Simulation summary

compound, symmetry, system, theory, remark, result
O1 Sb1 Te1, I4/mmm, -, HSE06, -, DOS within ~0.2 eV of E_F 0.089 states/eV per atom
Fe5Ga, P-3m1, -, SCAN, -, DOS within ~0.2 eV of E_F 0.436 states/eV per atom; spin polarization around the Fermi energy -18.33 %; largest on-site spin moment 2.742 μB
Co2 Ge2 Nb1, I4/mmm, -, HSE06, -, DOS within ~0.2 eV of E_F 0.405 states/eV per atom
K2TiN2, P-3m1, -1.2% biaxial strain in the (0001) plane, MS-PBEl, -, DOS within ~0.2 eV of E_F 0.447 states/eV per atom
Fe1 Ni2 Pd6, Fmmm, -, GGA-PBEsol, -, DOS within ~0.2 eV of E_F 0.895 states/eV per atom; spin polarization around the Fermi energy -54.09 %; largest on-site spin moment 3.149 μB
Bi2 Cu1 Lu1, P4/nmm, -, GGA-PBEsol, -, DOS within ~0.2 eV of E_F 0.330 states/eV per atom
Cu2CdPbSeS3, P1, -, r²SCAN, -, DOS within ~0.2 eV of E_F 0.292 states/eV per atom
Ge4 Pt2 Ta3 Zr1, Cm, -0.5% uniaxial strain along [001], GGA-PBEsol, -, DOS within ~0.2 eV of E_F 0.382 states/eV per atom; strain energy E_s 0.142 meV/atom; applied uniaxial stress (σ > 0 for tension) -0.389 GPa
Cr2B, I4/mcm, -, LDA, -, DOS within ~0.2 eV of E_F 0.904 states/eV per atom
Ag4 Ca1 Mg2, I4/mmm, -, HSE06, doubtful, DOS within ~0.2 eV of E_F 0.226 states/eV per atom
Pt2 Sn1 Y1, P6_3/mmc, -, MS-PBEl, -, DOS within ~0.2 eV of E_F 0.430 states/eV per atom
Mo3 Ta1 W1, Cm, -, GGA-PBEsol, -, DOS within ~0.2 eV of E_F 0.469 states/eV per atom